First-principles data

* LaMg$_2$Sr [P4/mmm, no. 123]: DFT-HSE06 (remark: doubtful) mean Fermi speed 3.348 10⁵ m/s
* KTe [Pbam, no. 55], biaxially strained by -2.4% in the (001) plane: DFT (LDA) ΔE vs. the undeformed cell 5.048 meV/atom, mean in-plane stress σ$_∥$ (positive = tensile) -1.092 GPa